Computed values

Crystal	Space group	Method	Shrinkage by the RPA [%]
strontium silver germanide SrAg$_{6}$Ge$_{2}$	P4/mmm	derived from our DFT code (r2SCAN) and from the RPA on the volume (on r2SCAN's orbitals)	1.6
KSbO2	C2/c	derived from our DFT code (r2SCAN) and from the RPA on the volume (on r2SCAN's orbitals)	2.4
Ti-Ag compound Ti$_{2}$Ag	I4/mmm	derived from VASP (r2SCAN) and from the RPA on the volume (on r2SCAN's orbitals)	-0.6
Mg$_{2}$AlSbN$_{4}$	Pmn2$_{1}$	derived from our DFT code (r2SCAN) and from the RPA on the volume (on r2SCAN's orbitals)	-0.4
scandium silver germanide ScAgGe	P$\bar{6}$2m	derived from VASP (r2SCAN) and from the RPA on the volume (on r2SCAN's orbitals)	1.4
Na$_{2}$Al$_{2}$TeS$_{3}$	C2	derived from our DFT code (r2SCAN) and from the RPA on the volume (on PBEsol's orbitals)	0.8
Li$_{6}$O(PO$_{4}$)Cl	F$\bar{4}$3m	derived from our DFT code (r2SCAN) and from the RPA on the volume (on r2SCAN's orbitals)	0.6
Mg-Ag-Hg compound Mg$_{3}$Ag$_{7}$Hg$_{2}$	P4/mmm	derived from our DFT code (r2SCAN) and from the RPA on the volume (on r2SCAN's orbitals)	1.0
lithium strontium phosphide Li$_{4}$SrP$_{3}$	P4/mmm	derived from ABINIT (r2SCAN) and from the RPA on the volume (on r2SCAN's orbitals)	2.1
Li$_{2}$PbGeS$_{4}$	I$\bar{4}$2m	derived from our DFT code (r2SCAN) and from the RPA on the volume (on r2SCAN's orbitals)	2.5
SrAg3Sb2	P-3m1	derived from our DFT code (r2SCAN) and from the RPA on the volume (on r2SCAN's orbitals)	1.9